Computed values

The (100) surface of ZrCuSiAs (space group P4/nmm) (3.7 Å film) was studied in DFT-LDA, where its calculated bandgap energy equals 0.00 eV.